[HISS] tetragonal Ga2Se2Te [I41md], Ti replacing Ga, 1 in 16 (remark: doubtful): calculated widest gap near the Fermi level = 2.561 eV
[HSE06] rhombohedral Sn3PS4F3 [R3]: calculated widest gap near the Fermi level = 2.899 eV, calculated gap between filled and empty levels = 2.899 eV
[CAM-B3LYP] Ba2Cu2SSe2 [C2/m], neutral S-on-Se antisite, 28-atom cell: calculated widest gap near the Fermi level = 4.791 eV, calculated gap between filled and empty levels = 4.791 eV
[HSE06] tetragonal TiNa2GeO5 [P4/nmm], neutral missing O atom (1-fold site), 36-atom cell: calculated widest gap near the Fermi level = 3.177 eV, calculated gap between filled and empty levels = 2.032 eV
[HSE06] TiAuAl [F-43m], Hg substituting for Al, 1 in 8 (remark: doubtful: the k-mesh, or the interpolation on it, may be too coarse): calculated widest gap near the Fermi level = 0.494 eV, net spin moment of the cell = 1 μB, largest spin moment on one atom = 0.342 μB
[r2SCAN0] triclinic Ga6NP3As2 [P1]: calculated widest gap near the Fermi level = 0.756 eV, calculated gap between filled and empty levels = 0.756 eV
[AM05] wurtzite boron phosphide [P63mc], Sn replacing B, 2.78% Sn: calculated widest gap near the Fermi level = 0.836 eV, calculated gap between filled and empty levels = 0.000 eV [observed: undoped BP (F-43m): band gap = 2.1 eV (indirect)]
[r2SCAN+rVV10] monoclinic Y2Mg3Si3N8 [Pm], Al replacing Si (site 2 of 2), 1 in 6: calculated widest gap near the Fermi level = 1.761 eV, calculated gap between filled and empty levels = 0.000 eV